{"compound": "pristine CoSi₂(111) terminated by a complete Si–Co–Si triple layer", "system": "O atom (bonded to C) of intact adsorbed CO, coverage 0.91 per nm²", "method": "r2SCAN+rVV10", "r(O-C) [angstrom]": 1.15, "height h above the top non-H atom of the adsorbate-free slab [angstrom]": 2.6}
{"compound": "H2S adsorbed on GaAs(100)-(2×2), ending in As-S pairs", "system": "coverage 0.78 per nm², intact", "method": "r2SCAN+rVV10", "remark": "not checked against measurements", "binding energy to the surface (negative if bound) [eV]": -0.38}
{"compound": "amorphous oxide with a metal composition of In:Ga:Zn = 3:1:1", "system": "O atom (of a hydroxyl; neighbours In at 2.14 Å (which has 4 O), In at 2.25 Å (6 O), In at 2.40 Å (6 O); H at 0.990 Å; 0.99 Å from the defect) at interstitial H (charge +1; as a hydroxyl; nearest metals In at 2.6 Å, In at 2.7 Å, In at 2.8 Å, Ga at 2.8 Å and In at 3.0 Å), 1 eV broadening, energy scale calibrated to ZnO's measured peak", "method": "r2SCAN with a full core hole", "remark": "such values missed their lab check; a learned potential made the glass", "leading-edge position of the O K-edge XAS at σ_abs = 0.25 Mb [eV]": 533.28, "centroid energy of the O K-edge absorption spectrum between 528 and 548 eV [eV]": 539.12, "1st peak energy in O K-XANES (of 2 peaks) [eV]": 534.9, "absorption peak position E_peak at the O K edge (peak 2 of 2) [eV]": 538.6}
{"compound": "wurtzite-type Al₀.₆₇Sc₀.₃₃N(0001) capacitor with Al-terminated IrAl(001) electrodes at zero bias", "system": "8 cation planes thick, ordered alloy with zigzag chains of the rarer cation, CsCl-type IrAl strained to fit the film, abrupt single-domain model", "method": "r2SCAN+rVV10", "remark": "not checked against measurements", "bulk value of the average out-of-plane cation–anion polar shift [angstrom]": 0.50}
{"compound": "PO* → O* + P* on Al/Sc-terminated Al₃Sc(111)", "method": "optB88-vdW//rev-vdW-DF2", "remark": "the same calculation in rev-vdW-DF2 missed its lab check; the saddle has no imaginary mode on a rigid slab", "activation energy from the adsorbed reactant [eV]": 0.24}
{"compound": "dissociation of gas-phase TiOBr₂⁺ into TiOBr⁺ and Br", "method": "ωB97M-V//ωB97X-D3(BJ)", "remark": "not checked against measurements", "dissociation energy at 0 K [eV]": 1.46}
{"compound": "unsupported (010) nanosheet comprising 6 cationic layers of antipolar Pbca-HfO₂", "system": "indexed on a 10.0 × 5.2 × 5.0 Å cell, at -3% biaxial strain, bare", "method": "one-shot HSE06 on r2SCAN+rVV10 orbitals and geometries", "remark": "not checked against measurements", "surface energy (mean of both faces, relative to the equally strained crystal) [J/m2]": 1.88, "ΔE vs. unstrained bulk m-phase (P21/c) [meV per cation]": 608.5, "bulk energy change from the unstrained monoclinic (P21/c) phase to the parent crystal at the slab's strain [meV per cation]": 147.0}
{"compound": "N adatom layer on the (0001) face of ruthenium", "system": "1.02 nm² cell", "method": "rev-vdW-DF2", "eΦ at an adsorbate coverage of 7.9 per nm² [eV]": 6.14, "Bader net charge per adsorbed species (mean) at 7.9/nm² [e]": -0.76, "eΦ at an adsorbate coverage of 9.8 per nm² [eV]": 6.36, "Bader net charge per adsorbed species (mean) at 9.8/nm² [e]": -0.73, "eΦ at an adsorbate coverage of 11.8 per nm² [eV]": 6.62, "Bader net charge per adsorbed species (mean) at 11.8/nm² [e]": -0.69}
{"compound": "wurtzite GaN", "system": "N self-interstitial paired with a N self-interstitial, charge +1, spin 1/2, about C1 symmetry, nucleus: Ga with 4 N at 1.93 to 1.94 Å, 2.72 Å from the atom with the most spin", "method": "r2SCAN on HSE06 geometries", "e²qQ/h for ⁶⁹Ga [MHz]": 15.6, "Voronoi spin population of the atom [electrons]": 0.007}
{"compound": "amorphous SiO₂ surface bearing 4.1 OH groups per nm²", "system": "reaction O-H* + MoO2Cl2 → O-MoO2Cl* + HCl at a full inhibitor layer of ethanol (bound by EtOH + OH* → C2H5O* + H2O; 3.4 per nm²), less one molecule per cell,, 1.45 nm² cell, gas at 10 Pa", "method": "transition-state theory on r2SCAN+rVV10", "remark": "not checked against measurements; one patch of a glass that a learned potential made; the slab has a lower form; with estimated vibrations", "Arrhenius Ea of the reaction from the adsorbed state at 400 °C [eV]": 0.68, "log10 A (s⁻¹), reaction from the adsorbed state, 400 °C": 13.2, "log10 of the rate constant from the adsorbed state in s⁻¹ at 400 °C": 8.1, "log10 of the reverse rate constant in s⁻¹ at 400 °C": 9.4, "Ea for desorption of the gaseous product (Arrhenius, 400 °C) [eV]": 0.39, "log10(A_des / s⁻¹) for the gaseous product at 400 °C": 15.2}
{"compound": "amorphous oxide with a metal composition of In:Ga:Zn = 5:1:6", "system": "In atom (bonded to 6 O; to 5 O without the defect; 3.94 Å from the defect) at interstitial H (charge -1; as H on metal; nearest metals Zn at 1.7 Å, Zn at 1.8 Å, In at 2.6 Å, In at 2.9 Å and Ga at 3.0 Å)", "method": "r2SCAN", "remark": "not checked against measurements; a learned potential made the glass; usually not the lowest form at this charge; without the cell's charged background, about 0.2 eV higher per unit of positive charge; with the core hole its sign may differ", "initial-state In 1s core-level binding energy shift relative to the In average in the defect-free film [eV]": 0.04, "In 1s BE shift (initial state only, same atom, defective minus pristine) [eV]": -0.23}
{"compound": "electron-induced heterolytic cleavage of gas-phase Ni(OAc) into the Ni cation and the OAc anion", "method": "r2SCAN-D4//ωB97X-D3(BJ)", "remark": "not checked against measurements", "Eth (thermochemical, 0 K) [eV]": 9.11}
{"compound": "gas-phase ion-pair formation e⁻ + AlMe2(dmae) → AlMe2⁻ + dmae⁺ (rearranged) + e⁻", "system": "dmae: 2-dimethylaminoethoxo", "method": "PBE0-D3(BJ)//ωB97X-D3(BJ)", "remark": "not checked against measurements", "Eth (thermochemical, 0 K) [eV]": 9.80}
{"compound": "β-Si₃N₄", "system": "Si-site Cr, net spin 3 μB at charge -1 and 4 μB at charge -2", "method": "HSE06", "trap level Et − Ev (2-/-) [eV]": 4.15, "trap depth Ec − Et (2-/-) [eV]": 1.62}
{"compound": "polar Pca2₁ HfO₂ containing Sc on 12.5% of cation sites together with compensating O-site vacancies on 3.12% of O sites", "system": "(001) film at +2% biaxial strain, one quasi-random Hf28Sc4O62 cell, single domain, axis 1 the long one and 3 along the polarization as counted from fluorite", "method": "r2SCAN+rVV10", "remark": "not checked against measurements", "effective d33 of a film clamped by its substrate, along the film normal [pm/V]": -4.19}
{"compound": "L12 Pt₃Zn", "method": "optB88-vdW//rev-vdW-DF2", "remark": "not checked against measurements", "enthalpy of formation at 298 K (harmonic approximation) [eV/atom]": -0.319}
{"compound": "wurtzite GaN co-doped with Li (8.33% of cation sites) and Si (16.7% of cation sites)", "system": "stress-free, one quasi-random Ga36Si8Li4N48 cell", "method": "r2SCAN+rVV10", "unit-cell volume per cation site [Å³]": 21.74, "c/a lattice parameter ratio": 1.628, "⟨u⟩": 0.3761}
{"compound": "neutral B atom interacting with a neutral Ga atom in vacuum", "system": "lowest electronic state found, relative to the separate atoms", "method": "scalar-relativistic PBE0", "remark": "not checked against measurements", "interatomic potential at 1.4 Å [eV]": 3.523, "interatomic potential at 1.5 Å [eV]": 1.286, "interatomic potential at 1.6 Å [eV]": -0.169, "interatomic potential at 1.8 Å [eV]": -1.593}
{"compound": "isolated slab with 5 metal-atom layers built from bulk P42/nmc ZrO₂ in the (101) orientation", "system": "indexed on a 3.6 × 3.6 × 5.2 Å cell, with 3 NH3 taken up on each face per 45 Å² cell", "method": "PBEsol on r2SCAN+rVV10 geometries", "remark": "not checked against measurements", "polymorph energy of the bulk from which the slab was cut, measured from the monoclinic (P21/c) bulk [meV per cation]": 78.7}
{"compound": "H-terminated Si(110) (apart from the reaction site)", "system": "band of the Si-Si stretch of SiH3 bonded to Si (mixed with the Ge-Si stretch of SiH2 bonded to Ge and Si; one mode per cell) at the reacting site after the step Si2H6(g) → Si2H5* + H* (at two bonded surface atoms (bare Ge and bare Ge)), 1.3 nm² cell", "method": "r2SCAN+rVV10", "remark": "the product may have lower forms", "ω_harm [cm-1]": 450}
{"compound": "gas-phase dissociative ionization e⁻ + CrO2H(OiPr) → Cr(O)H(OiPr) + O⁺ + 2 e⁻", "method": "B2GP-PLYP-D3(BJ)//ωB97X-D3(BJ)", "remark": "not checked against measurements; the double hybrid and the other functionals disagree; spin-contaminated", "Eth (thermochemical, 0 K) [eV]": 19.79}
{"compound": "TiN(111), with a full layer of O in the places of the next N, and H on one O in three", "system": "Ga atom (bonded to 3 C, and to O of the surface) of intact adsorbed GaEt3, coverage 1.08 per nm²", "method": "r2SCAN ΔSCF on r2SCAN+rVV10 geometries", "remark": "not checked against measurements; an idealized termination", "initial-state part of the Ga 2p3/2 shift (relative to Ga bonded to 3 C in gaseous GaEt3, after adding the adsorbate-free surface's work function) [eV]": -1.12}
{"compound": "wz-Al₀.₆₇Sc₀.₃₃N with a cation-site Lu concentration of 16.7%", "system": "stress-free, one quasi-random Al24Sc16Lu8N48 cell", "method": "LDA", "piezoelectrically stiffened longitudinal sound velocity along the c axis [km/s]": 6.74}
{"compound": "amorphous Al₂O₃ surface bearing 7.2 OH groups per nm²", "system": "reaction Mo(MeCp)(CO)2(NO) → Mo(MeCp)(CO)(NO)* + CO (Mo(MeCp)(CO)2(NO) = dicarbonyl(methylcyclopentadienyl)(nitrosyl)molybdenum) at a full inhibitor layer of acetic acid (bound by AcOH + OH* → C2H3O2* + H2O; 5.4 per nm²), less one molecule per cell,, 1.11 nm² cell, gas at 10 Pa", "method": "transition-state theory on rev-vdW-DF2//r2SCAN+rVV10", "remark": "not checked against measurements; one patch of a glass that a learned potential made; the reference layer relaxed to a lower form; the slab has a lower form; with estimated vibrations", "log10 of the net rate per site in s⁻¹ at 150 °C, for this reaction in the absence of competing ones": -32.4, "log10 of the net rate per site in s⁻¹ at 250 °C, for this reaction in the absence of competing ones": -26.7, "log10 of the net rate per site in s⁻¹ at 350 °C, for this reaction in the absence of competing ones": -22.8}